Calculated properties

Formula  Symmetry  Method  Energy spacing of the two uppermost valence bands [eV]
RbScSe<sub>4</sub>Si  P2<sub>1</sub>/m, no. 11  r²SCAN+rVV10  0.37
In<sub>2</sub>N<sub>4</sub>Sr<sub>3</sub>  C2/c, no. 15  r2SCAN meta-GGA  0.13
As<sub>2</sub>BaCdO<sub>7</sub>  P-1, no. 2  r2SCAN meta-GGA  0.00
AlF<sub>5</sub>Mg  P2<sub>1</sub>2<sub>1</sub>2<sub>1</sub>, no. 19  r2SCAN meta-GGA  0.00
ordered KBa<sub>0.5</sub>Ca<sub>0.5</sub>Sb  Pmc2<sub>1</sub>, no. 26  r²SCAN+rVV10  0.00
delta1-lithium zinc phosphate  -  r2SCAN meta-GGA  0.00
F<sub>8</sub>Lu<sub>2</sub>Ra  C2/m, no. 12  r2SCAN meta-GGA  0.09
AgI<sub>2</sub>Rb  Cmcm, no. 63  r²SCAN+rVV10  0.16